When Pca21 ZrO2(110) on Im-3m Fe(110) is calculated with r2SCAN+rVV10 (remark: this method missed its lab check), the bulk static dielectric constant of the film material along the film normal is 24.4 and the electronic contribution to the film material's bulk dielectric constant along the normal is 5.11. When Pca21 ZrO2(110) on Fm-3m Pt(111) is calculated with r2SCAN+rVV10 (remark: this method missed its lab check), the bulk static dielectric constant of the film material along the film normal is 24.4 and the electronic contribution to the film material's bulk dielectric constant along the normal is 5.11. We ran r2SCAN+rVV10 on 1L WSe2 covered by rhombohedral Ga2O3 (0001) (remark: this method missed its lab check) and found that its bulk static dielectric constant of the film material along the film normal is 17.9 and its electronic contribution to the film material's bulk dielectric constant along the normal is 3.95. When TaC (100) covered by AlGaN2 (010) is calculated with r2SCAN+rVV10 (remark: this method missed its lab check), the bulk static dielectric constant of the film material along the film normal is 8.62 and the electronic contribution to the film material's bulk dielectric constant along the normal is 4.74. We ran r2SCAN+rVV10 on Cmc21 Si2N2O(100) on P4/mmm TiAl(101) (remark: this method missed its lab check) and found that its bulk static dielectric constant of the film material along the film normal is 5.38 and its electronic contribution to the film material's bulk dielectric constant along the normal is 3.03. We ran r2SCAN+rVV10 on RuAl (110) covered by polar orthorhombic ZrO2 (110) (remark: this method missed its lab check) and found that its bulk static dielectric constant of the film material along the film normal is 24.4 and its electronic contribution to the film material's bulk dielectric constant along the normal is 5.11. When Rh (110) covered by La2Hf2O7 (110) is calculated with r2SCAN+rVV10 (remark: this method missed its lab check), the bulk static dielectric constant of the film material along the film normal is 24.9 and the electronic contribution to the film material's bulk dielectric constant along the normal is 4.33. We ran r2SCAN+rVV10 on TiAl (101) covered by monoclinic HfZrO4 (10-2) (remark: this method missed its lab check) and found that its bulk static dielectric constant of the film material along the film normal is 20.7 and its electronic contribution to the film material's bulk dielectric constant along the normal is 4.86. We ran r2SCAN+rVV10 on body-centered cubic W (110) covered by trigonal SiO2 (10-10) (remark: this method missed its lab check) and found that its bulk static dielectric constant of the film material along the film normal is 4.51 and its electronic contribution to the film material's bulk dielectric constant along the normal is 2.43. We ran r2SCAN+rVV10 on WC (10-11) covered by YScO3 (001) (remark: this method missed its lab check) and found that its bulk static dielectric constant of the film material along the film normal is 23.9 and its electronic contribution to the film material's bulk dielectric constant along the normal is 4.44. When Ni (100) covered by AlGaN2 (010) is calculated with r2SCAN+rVV10 (remark: this method missed its lab check), the bulk static dielectric constant of the film material along the film normal is 8.62 and the electronic contribution to the film material's bulk dielectric constant along the normal is 4.74. We ran r2SCAN+rVV10 on Ta (100) covered by AlGaN2 (010) (remark: this method missed its lab check) and found that its bulk static dielectric constant of the film material along the film normal is 8.62 and its electronic contribution to the film material's bulk dielectric constant along the normal is 4.74. When Fm-3m MgO(100) on Pm-3m NiAl(110) is calculated with r2SCAN+rVV10 (remark: this method missed its lab check), the bulk static dielectric constant of the film material along the film normal is 9.38 and the electronic contribution to the film material's bulk dielectric constant along the normal is 3.01. We ran r2SCAN+rVV10 on P-3m1 Ca(OH)2(0001) on P42/mnm IrO2(100) (remark: this method missed its lab check) and found that its bulk static dielectric constant of the film material along the film normal is 4.34 and its electronic contribution to the film material's bulk dielectric constant along the normal is 2.49. We ran r2SCAN+rVV10 on cubic TaN (100) covered by ZrSiO4 (110) (remark: this method missed its lab check) and found that its bulk static dielectric constant of the film material along the film normal is 12.5 and its electronic contribution to the film material's bulk dielectric constant along the normal is 3.83. We ran r2SCAN+rVV10 on TiN (100) covered by trigonal La2O3 (0001) (remark: this method missed its lab check) and found that its bulk static dielectric constant of the film material along the film normal is 24.9 and its electronic contribution to the film material's bulk dielectric constant along the normal is 4.42. When NiSi (001) covered by rhombohedral Ga2O3 (01-12) is calculated with r2SCAN+rVV10 (remark: this method missed its lab check), the bulk static dielectric constant of the film material along the film normal is 13.9 and the electronic contribution to the film material's bulk dielectric constant along the normal is 4.04. When Ag (111) covered by monoclinic HfZrO4 (102) is calculated with r2SCAN+rVV10 (remark: this method missed its lab check), the bulk static dielectric constant of the film material along the film normal is 21.1 and the electronic contribution to the film material's bulk dielectric constant along the normal is 4.88. We ran r2SCAN+rVV10 on Ti (0001) covered by hexagonal BN (0001) (remark: this method missed its lab check) and found that its bulk static dielectric constant of the film material along the film normal is 3.34 and its electronic contribution to the film material's bulk dielectric constant along the normal is 2.77. We ran r2SCAN+rVV10 on Au (100) covered by MgF2 (110) (remark: this method missed its lab check) and found that its bulk static dielectric constant of the film material along the film normal is 5.29 and its electronic contribution to the film material's bulk dielectric constant along the normal is 1.96. We ran r2SCAN+rVV10 on NiSi2 (110) covered by trigonal Si3N4 (10-10), which rearranged (remark: this method missed its lab check) and found that its bulk static dielectric constant of the film material along the film normal is 7.84 and its electronic contribution to the film material's bulk dielectric constant along the normal is 4.07. When Ag (111) covered by Zr3GeO8 (101) is calculated with r2SCAN+rVV10 (remark: this method missed its lab check), the bulk static dielectric constant of the film material along the film normal is 24.4 and the electronic contribution to the film material's bulk dielectric constant along the normal is 4.86. We ran r2SCAN+rVV10 on 1L GaSe covered by YOF (0001) (remark: this method missed its lab check) and found that its bulk static dielectric constant of the film material along the film normal is 11.3 and its electronic contribution to the film material's bulk dielectric constant along the normal is 3.11. We ran r2SCAN+rVV10 on Ni (111) covered by CaF2 (111) (remark: this method missed its lab check) and found that its bulk static dielectric constant of the film material along the film normal is 7.05 and its electronic contribution to the film material's bulk dielectric constant along the normal is 2.20.